Calculated properties

[r2SCAN+rVV10] α-cristobalite SiO₂(101) surface with 4.9 single silanol groups per nm², band of the O-H stretch of weakly hydrogen-bonded OH bonded to Si (the lower in wavenumber of 2 such; one mode per cell) at the reacting site before the step O-H* + GaMe3 → O-GaMe2* + CH4, 1.6 nm² per periodic cell (remark: such values missed their lab check in r2SCAN+rVV10): harmonic wavenumber = 3697 cm^-1, harmonic frequency of the deuterated isotopologue (D replacing H) = 2693 cm^-1